Q: What does PBE+D3(BJ) give for a neutral In-site vacancy (VIn) in ordered In0.5Al0.5Sb in I-42d, no. 122 (pure-element reservoirs, 32-atom supercell) (remark: doubtful)?
A: The formation enthalpy is 2.36 eV.

Task: estimate the r2SCAN meta-GGA result for a neutral Br-site vacancy (VBr) in SiS2-type beryllium bromide (Be-rich limit, 30-atom supercell) (remark: doubtful: it includes the strain energy of another functional's geometry).
Answer: formation enthalpy 1.85 eV

Q: What does DFT (PBEsol) give for a neutral Cu interstitial (Cu_{i}) in InGa2N3 in Cm, no. 8 (pure-element reservoirs, 24-atom supercell)?
A: The formation enthalpy is 4.04 eV.

Task: estimate the PET-OMAD-S (machine-learned potential) result for neutral C on the Si site (CSi) in zinc-blende silicon carbide (C-rich limit, 54-atom supercell).
Answer: formation enthalpy 3.05 eV

Task: estimate the PET-OMat-S+D3(BJ) (machine-learned potential) result for a neutral Se-site vacancy (VSe) in 2H-tungsten diselenide (W-rich limit, 24-atom supercell).
Answer: formation enthalpy 2.59 eV

Task: estimate the r2SCAN meta-GGA result for a neutral Si-site vacancy (VSi) (site 1 of 9) in ordered Ge0.25Si0.75 in Cm, no. 8 (Ge-rich limit, 36-atom supercell) (remark: doubtful: it includes the strain energy of another functional's geometry).
Answer: formation enthalpy 4.07 eV

Task: estimate the PET-MAD-S 1.6 (machine-learned potential) result for a neutral S-site vacancy (VS) (next to 3 Cd and 1 Mg) in ordered Cd0.25Mg0.75S0.75Te0.25 in P3m1, no. 156 (pure-element reservoirs, 32-atom supercell).
Answer: formation enthalpy 3.68 eV

Task: estimate the PET-OMat-S (machine-learned potential) result for a neutral S vacancy in CdMnSSe in R3m (32-atom cell, from the pure elements).
Answer: formation enthalpy 2.34 eV

Task: estimate the DFT (PBE) result for a neutral O-site vacancy (VO) (next to 2 Al) in ordered In0.5GaAl0.5O3 in Cm, no. 8 (pure-element reservoirs, 30-atom supercell).
Answer: formation enthalpy 5.32 eV

Task: estimate the DFT (PBE) result for neutral Ga on the In site (GaIn) (site 2 of 3) in ordered In0.5Ga0.5Sb in P3m1, no. 156 (pure-element reservoirs, 36-atom supercell) (remark: doubtful: it includes the strain energy of another functional's geometry).
Answer: formation enthalpy -0.44 eV

Task: estimate the DFT-LDA result for a neutral Li interstitial (Li_{i}) in WNbS2Se2 in P3m1, no. 156 (pure-element reservoirs, 24-atom supercell) (remark: doubtful: it includes the strain energy of another functional's geometry).
Answer: formation enthalpy -2.16 eV

Task: estimate the revPBE result for a neutral Sn self-interstitial (Sn_{i}) in ordered Si0.5Sn0.5 in P1, no. 1 (Si-rich limit, 24-atom supercell) (remark: doubtful: it includes the strain energy of another functional's geometry).
Answer: formation enthalpy 1.72 eV

Q: What does DFT (PBE) give for a neutral S vacancy (5-fold site) in covellite CuS in P63/mmc (36-atom cell, S-rich)?
A: The formation enthalpy is 2.59 eV.

Task: estimate the DFT-LDA result for a neutral O self-interstitial (O_{i}) in ordered Ge0.5Si0.5O2 in P-421m, no. 113 (pure-element reservoirs, 24-atom supercell) (remark: doubtful: it includes the strain energy of another functional's geometry).
Answer: formation enthalpy 3.45 eV

Q: What does MACE-MPA-0 (machine-learned potential) give for a neutral O-site vacancy (VO) (site 1 of 3) in ordered Zr0.25Ti0.75O2 in C222, no. 21 (pure-element reservoirs, 36-atom supercell)?
A: The formation enthalpy is 4.73 eV.

Q: What does r2SCAN meta-GGA give for a neutral Ge vacancy (site 2 of 2) in GeSi7 in Pm (32-atom cell, Ge-rich) (remark: doubtful: it includes the strain energy of another functional's geometry)?
A: The formation enthalpy is 4.00 eV.